{"compound": "H-terminated Si(100)-(2×1) with one H per dimer atom", "system": "reaction Si-H* + TaCl5 → Si-TaCl4* + HCl (ligand exchange on a hydrogen-ended surface), periodic cell with a 1.18 nm² cross section", "method": "transition-state theory on r2SCAN+rVV10", "remark": "not checked against measurements", "log10 of the rate constant (s⁻¹) for reaction from the adsorbed state at 300 °C": 1.4, "log10 of the rate constant (s⁻¹) for reaction from the adsorbed state at 400 °C": 3.2}
{"compound": "α-cristobalite SiO2(101) with 4.9 Q3 silanols (single Si-OH) per nm²", "system": "reaction O-MoCl4* + Si2H6 → O-MoHCl3* + SiH2(SiH3)Cl (ligand swap with a co-reactant; following O-H* + MoCl5 → O-MoCl4* + HCl; the grafted Mo is bonded to one O of the surface), 1.63 nm² slab cell", "method": "transition-state theory on HSE06-D3(BJ)//r2SCAN+rVV10 with a ωB97M-V cluster correction", "remark": "not checked against measurements", "log10 of the rate constant in s⁻¹ from the adsorbed state at 300 °C": 4.9, "log10 of the rate constant in s⁻¹ from the adsorbed state at 400 °C": 5.8}
{"compound": "otherwise H-covered Si(001)-2×1, with its top three layers of Ge", "system": "reaction Cl* + H* → HCl(g) (recombinative desorption) at the two atoms of one dimer (Ge-Cl and Ge-H), 2.36 nm² cell", "method": "transition-state theory on HSE06-D3(BJ)//r2SCAN+rVV10 with a ωB97M-V cluster correction", "remark": "r2SCAN+rVV10 missed its lab check on barriers; the products lie above the transition state", "log10 of k in 1/s for the activated step at a temperature of 400 °C": -1.4, "log10 of k in 1/s for the activated step at a temperature of 600 °C": 1.9, "log10 of k in 1/s for the activated step at a temperature of 800 °C": 4.0, "log10 of k in 1/s for the activated step at a temperature of 1000 °C": 5.5}